Simulation summary

Compound; Space group; System; Method; Remark; Voronoi spin population of the atom [electrons]
monoclinic HfO2; P21/c; Ba on Hf's site next to Nb on Hf's site, charge -2, spin 1/2, about C1 symmetry, nucleus: Hf with 7 O at 2.05 to 2.23 Å, 3.37 Å from the atom with the most spin; PBEsol on HSE06 geometries; -; 0.008
4H-SiC; P63mc; Sc on Si's site, 4H polytype, charge 0, spin 1/2, on the quasi-cubic site of Si, about Cs symmetry, nucleus: Sc with 4 C at 2.10 to 2.16 Å, part of the defect, 2.16 Å from the atom with the most spin; DD-PBE0 on HSE06 geometries; -; 0.101
Ge-I; -; pair made of the vacancy and substitutional Ga, at the measured lattice, charge -2, spin 1/2, about Cs symmetry, nucleus: Ge with 4 Ge at 2.45 Å, 4.29 Å from the atom with the most spin, mean of 2 alike; DD-PBE0 on HSE06 geometries; "probably depends on the cell's size; sensitive to the k-mesh"; 0.017
diamond cubic Si; Fd-3m, No. 227; pair made of substitutional Te and substitutional Pt, charge +1, spin 1/2, about Cs symmetry, nucleus: Si with 4 Si at 2.35 to 2.37 Å, 5.97 Å from the atom with the most spin, mean of 2 alike; DD-PBE0 on HSE06 geometries; -; 0.022